Crystal  Symmetry  Theory  Result
Tl2MgO4  Imma  r2SCAN shifted to the HSE06 gap  calculated absorption threshold measured from the band-gap energy 0.07 eV; photon energy hν at the 10 per micron onset of direct absorption 2.22 eV; direct absorption coefficient at 589 nm 9.1 per μm; ideal solar cell efficiency for a 0.5 μm thick absorber with direct absorption only 23.8 %
FeRh2Cu2  R-3m  r2SCAN meta-GGA  DOS at EF 0.59 per eV per atom